Calculated properties

compound; space group; system; functional; remark; result
Mg2IrSi; No. 194; (0001) surface; r2SCAN; -; surface formation energy 0.89 J m-2
Ba2Zr3MoF20; No. 1; -; r2SCAN; the magnetic order is undecided; "site magnetic moment (max.) 1.07 μ_B; magnetization 0.06 T; magnetic energy difference ΔE = E_other − E_FM (lowest-energy other order) 0.0 meV per magnetic atom"
K2SnSe2; No. 14; Ag-for-Sn substitution; the study of a defect (r²SCAN+rVV10, against HSE06's band edges, with one trapped carrier's self-interaction removed); -; "defect formation energy (DFE) with E_F at the center of the band gap, under defect-favoring growth conditions 1.06 eV; defect formation energy at mid-gap on the lowest-energy site under the most favorable growth conditions 1.06 eV"
GdMoO4F; No. 14; -; r2SCAN; the magnetic order is undecided; magnetic moment 0.00 μB per atom